PdHf4C3 (space group R-3m, no. 166) by Boltzmann equation in r2SCAN+rVV10 => coherence fraction κC/(κP + κC) at 300 K from r2SCAN BTE calculations 2.34 %, ⟨Γ/ω⟩ (phonon BTE, r2SCAN, 300 K) 2.03 %
TaMgN2 (space group R-3m, no. 166) by r2SCAN => atomic volume 10.4 A^3/atom